Simulation summary

Q: What does PBEsol give for Fe3Pd2Ni (Imma)?
A: The lowest optical phonon at the zone centre (negative if imaginary) is 113.6 cm⁻¹.

Task: estimate the MACE-MPA-0 (machine-learned potential) result for YPtSn (F-43m).
Answer: lowest optical phonon at the zone centre (negative if imaginary) 87.94 cm⁻¹

Task: estimate the SevenNet-l3i5 (machine-learned potential) result for MgZrAu (#189).
Answer: lowest optical phonon at the zone centre (negative if imaginary) 46.23 cm⁻¹

Task: estimate the SG4 result for SrLaN (#129).
Answer: lowest optical phonon at the zone centre (negative if imaginary) 22.85 cm⁻¹

Q: What does PET-OMat-S (machine-learned potential) give for BaAgCu$_2$ (#166)?
A: The lowest optical phonon at the zone centre (negative if imaginary) is 50.41 cm⁻¹.

Q: What does r2SCAN give for alpha-trilithium nitride (under biaxial strain of -1% in the (0001) plane)?
A: The lowest optical phonon at the zone centre (negative if imaginary) is -66.55 cm⁻¹, the mean electronic relative permittivity is 5.115 and the long-wavelength refractive index (mean over directions) is 2.262.
As measured, unstrained Li3N (P6/mmm) has a refractive index of 2.12 (at 589 nm).

Task: estimate the SevenNet-l3i5 (machine-learned potential) result for RuPd2NiSi4 (Pm).
Answer: lowest optical phonon at the zone centre (negative if imaginary) 78.18 cm⁻¹

Task: estimate the PET-OMAD-S (machine-learned potential) result for BaScAgTe$_3$ (#63).
Answer: lowest optical phonon at the zone centre (negative if imaginary) 36.55 cm⁻¹

Task: estimate the r²SCAN+D3(BJ) result for C$_4$H$_{10}$Se (#4).
Answer: lowest optical phonon at the zone centre (negative if imaginary) 32.75 cm⁻¹

Q: What does SevenNet-l3i5 (machine-learned potential) give for Hf$_4$Fe$_3$Co (#47)?
A: The lowest optical phonon at the zone centre (negative if imaginary) is 59.79 cm⁻¹.

Q: What does HSE06+D3(BJ) give for C$_{28}$H$_{16}$S$_2$ (#14) (under 1.5 GPa pressure)?
A: The lowest optical phonon at the zone centre (negative if imaginary) is 20.28 cm⁻¹.

Task: estimate the SevenNet-0 (machine-learned potential) result for Rh$_3$Zn$_2$In (#123).
Answer: lowest optical phonon at the zone centre (negative if imaginary) 83.19 cm⁻¹

Q: What does PET-MAD-S 1.6 (machine-learned potential) give for NbRu4Al3 (Cmmm)?
A: The lowest optical phonon at the zone centre (negative if imaginary) is 139.3 cm⁻¹.

Q: What does PET-OMat-S (machine-learned potential) give for Ce$_2$PdPt$_5$Al$_4$ (#65)?
A: The lowest optical phonon at the zone centre (negative if imaginary) is -32.54 cm⁻¹.

Q: What does r²SCAN+D3(BJ) give for cyclohexasulfur (elemental sulfur) (under 0.5 GPa pressure)?
A: The lowest optical phonon at the zone centre (negative if imaginary) is 99.30 cm⁻¹.

Q: What does MACE-MPA-0 (machine-learned potential) give for ScCoBC (Pmc21)?
A: The lowest optical phonon at the zone centre (negative if imaginary) is 70.10 cm⁻¹.

Q: What does PET-MAD-S 1.6+D3(BJ) (machine-learned potential) give for HgZnSSe (#160) (under biaxial strain of +3% in the (0001) plane)?
A: The lowest optical phonon at the zone centre (negative if imaginary) is 32.54 cm⁻¹.

Q: What does GFN1-xTB (tight binding) give for W$_4$S$_2$Se$_5$Te (#156)?
A: The lowest optical phonon at the zone centre (negative if imaginary) is 17.32 cm⁻¹.

Q: What does MACE-MPA-0 (machine-learned potential) give for YInCu$_2$O$_2$Se$_2$ (#99)?
A: The lowest optical phonon at the zone centre (negative if imaginary) is -36.11 cm⁻¹.

Task: estimate the BLYP result for dimagnesium iron hexahydride (#225) (under +6.75% shear between [110] and [001]).
Answer: lowest optical phonon at the zone centre (negative if imaginary) -243.3 cm⁻¹

Task: estimate the r2SCAN result for Ag$_2$AuSn$_4$ (#12).
Answer: lowest optical phonon at the zone centre (negative if imaginary) 31.79 cm⁻¹

Task: estimate the MACE-MPA-0 (machine-learned potential) result for Ce2RhGe (P21/m).
Answer: lowest optical phonon at the zone centre (negative if imaginary) 54.39 cm⁻¹

Task: estimate the PBEsol result for CaCoNi$_3$O$_8$ (#166).
Answer: lowest optical phonon at the zone centre (negative if imaginary) 131.9 cm⁻¹

Task: estimate the PET-MAD-S 1.6 (machine-learned potential) result for Pd5Ag2As (I4/mmm) (remark: doubtful: it relaxed to a cell whose proportions differ from the given one's by over 8%).
Answer: lowest optical phonon at the zone centre (negative if imaginary) 32.69 cm⁻¹